Computed values

According to PBEsol+D3(BJ), GeO12Si2Sn3 in No. 3 (remark: doubtful: it includes the strain energy of another functional's geometry) has a ΔH_mix relative to SnSiO4 (P2) and SnGeO4 (P2) of -22.19 meV/atom.
At the r²SCAN+D3(BJ) level, Sn3SiGe2O12 in P2 (remark: doubtful: it includes the strain energy of another functional's geometry) shows a ΔH_mix relative to SnSiO4 (P2) and SnGeO4 (P2) of 4.439 meV/atom.